Simulation summary

At the WC level, the (110) surface of ZnGeN2 [I-42d] (4.8 Å film) (remark: doubtful: it includes the strain energy of another functional's geometry) shows a surface energy per unit area of 1.88 J/m^2.

At the HSE06 level, Mn2AlO6 [P-31m] shows a spin polarization ratio near the Fermi energy of 100 % and a largest atomic spin magnetic moment of 2.693 μ_B.

At the HISS level, a neutral Mo-on-W antisite (site 2 of 4) in W4MoS7Se3 [Cm] (30-atom cell) shows a calculated largest E_g near the Fermi energy of 1.673 eV and a calculated highest occupied to lowest unoccupied eigenvalue gap of 1.673 eV.

At the TASK level, trigonal RhKSe2 (10-10) [P-3m1] (6.6 Å film) shows an IP of 4.21 eV.

According to HSE06, rhombohedral In2Pd4LaMg (11-20) [R-3m] (11.3 Å film) has a density of states within about 0.2 eV of the Fermi energy of 0.401 states/eV per atom.

According to PET-OMat-S (machine-learned potential), a neutral Cu interstitial in TiCu3S4 [P-43m] (32-atom cell, from the pure elements) has a formation energy E_f of -0.27 eV.

At the r²SCAN+rVV10+SOC level, a neutral platinum antisite on the selenium site (PtSe) (next to 2 Sn and 1 Ti) in monoclinic PtSn2TiSe8 [P2/m] (24-atom cell) shows a density of states within about 0.4 eV of the Fermi energy of 0.152 states/eV per atom.

According to HSE06, the neutral sulfur self-interstitial (S_i) in orthorhombic CdCs2S2 [Ibam] (50-atom cell, from the pure elements) (remark: doubtful: it includes the strain energy of another functional's geometry) has a formation energy E_f of 0.24 eV.